- [Zr(C₆H₄NO₂)(OH)(H₂O)₅]2+ in water, dodecahedral, singlet, ligand bound by 1 carboxyl O and 1 ring N; ligand, in any protonation state: picolinate: ωB97M-V/SMD//B3LYP-D4 with no outer waters Wiberg bond order from Zr to the ligand's carboxyl O 0.57, Wiberg bond order from Zr to the ligand's ring N 0.36, Wiberg bond order from Zr to hydroxide 0.94, lowest Wiberg bond order from Zr to water 0.29, highest Wiberg bond order from Zr to water 0.36